tetragonal BaMoFeP₂ (I4̄m2), (100) facet, slab thickness = 5.8 Å / r2SCAN / magnetic moment per atom 0.69 μ_B/atom
LiVSi2O6 (C2/c), (001) surface, 9.9 Å film / r2SCAN+D3(BJ) / surface energy 1.67 J/m^2
orthorhombic Zr₃Ni₄Si₄ (Immm), Zr-site Hf (12-fold site), 1 of 9 replaced / HSE03 / N(E) within ~0.4 eV of EF 0.294 states/eV per atom
orthorhombic CaTeO₄ (Pbcn), Ca-site Y, 1 of 8 replaced / optB88-vdW / computed widest gap in the density of states around EF 2.318 eV / computed energy gap between occupied and unoccupied states 0.000 eV
rhombohedral AgAlS₂ (R3̄m), Ag-site Cu, 7.69% Cu doping / GW (G0W0@r2SCAN) / computed widest gap in the density of states around EF 3.045 eV / computed energy gap between occupied and unoccupied states 3.045 eV; vs expt.: undoped AgAlS2 (chalcopyrite, I-42d): band gap = 3.13 eV
TiNb5C3 (R3), neutral Nb vacancy (site 3 of 3), 36-atom cell, from the pure elements / HSE06 (remark: doubtful: it includes the strain energy of another functional's geometry) / formation energy E_f 5.67 eV
cubic Ni₂B (Fm3̄m), (110) facet, slab thickness = 8.5 Å / r2SCAN+rVV10 / N(E) within ~0.2 eV of EF 0.428 states/eV per atom
hexagonal YMnC₂ (P6₃/mmc), (112̄0) facet, slab thickness = 6.7 Å / PBEsol / N(E) within ~0.2 eV of EF 0.493 states/eV per atom / spin polarization around the Fermi energy -11.90 %